Calculated properties

hybrid DFT (HSE06) run on CsSnSb(110) surface (C2/m, No. 12), 8.4 Å thick film finished: ionization energy = 3.77 eV